PBEsol0 gives NaAuS2O8 in #14 a calculated largest energy gap near the Fermi level of 4.421 eV and a calculated electronic gap between occupied and empty levels of 4.421 eV. DFT-PBEsol gives Ir5In3 in #65 a bulk modulus of 233 GPa. WC gives Zr3CuAl3Si2 in #157 (remark: doubtful: the average over energy may be far from the value at the Fermi level itself, and can even change the other way) a N(E) within ~0.4 eV of E_F of 0.402 states/eV per atom. r²SCAN+D3(BJ) gives Se-site Cl (ClSe) (site 2 of 3) in Sn2GeS3Se3 in #156 (1 in 12) a unit cell dimension a of 3.669 Å, a unit-cell parameter c of 18.28 Å, a mean distance between the dopant and its 3 nearest neighbours of 2.701 Å and a per-atom volume change ΔV/V_0 of 0.329 %. DFT-HSE06 gives N-site O (ON) (site 1 of 2) in Ga5AlN2P4 in #8 (1 in 6) a calculated largest energy gap near the Fermi level of 0.980 eV and a calculated electronic gap between occupied and empty levels of 0.000 eV. r²SCAN+rVV10 gives Ca2LaAlN in P4/mmm a N(E) within ~0.4 eV of E_F of 0.739 states/eV per atom. r²SCAN+D3(BJ) predicts that an atomically thin sheet of In2Ga2SSe3 in #6 (2 layers) (remark: doubtful) has an ionization potential (IP) of 6.00 eV. PBEsol+U+SOC gives an atomically thin sheet of CrAlSe3 in #11 (1 layer) a magnetization M of 0.60 μ_B/atom. DFT-r2SCAN predicts that the (110) surface of Sc8RuCu2 in C2/m (4.5 Å film) has a calculated E_g of 0.00 eV. HSE06+D3(BJ) gives a sheet of BiSb2Te4 in R-3m (2 layers) a calculated E_g of 0.00 eV. r²SCAN-L predicts that neutral C in an interstitial position (C_i) in NbO-type MoN (24-atom cell) has a N(E) within ~0.4 eV of E_F of 0.350 states/eV per atom. optB88-vdW predicts that a neutral Ni vacancy (next to 9 Ni and 2 P) in LaNi8P2 in C2/m (33-atom cell) has a N(E) within ~0.4 eV of E_F of 0.806 states/eV per atom.